crystal, case, method, remark, result
structurally distorted (100)-oriented cubic TaN with a bare surface, "surface Ta atom (bonded to 5 N, and to In of the adsorbate; 0.6 Å below the adsorbate-free surface's top heavy atom) beside reacted InMe3 (split into CH3In (on Ta) and 2 × CH3 (on Ta)), θ = 0.65 nm⁻²", r²SCAN+rVV10, "the thin slab distorts; the surface is metastable, as it has a lower form; other products may be lower", shortest Ta–N bond 2.18 Å; longest Ta–N bond 2.32 Å; d(Ta–In_ads) 2.83 Å
hydroxyl-covered (0001) face of alpha-Al₂O₃ bearing 15.3 bridged OH groups per square nanometre, "Ta atom (in C8H24N4Ta; bonded to 4 N, and to O of the surface) of the adsorbed product of the step O-H* + Ta(NMe2)5 → O-Ta(NMe2)4* + HNMe2, θ = 0.73 nm⁻²", r²SCAN+rVV10, the product may have lower forms, shortest Ta–N bond 1.99 Å; longest Ta–N bond 2.13 Å; Ta–O bond length to the surface 1.87 Å; z coordinate relative to the highest non-hydrogen atom of the slab without adsorbate 2.3 Å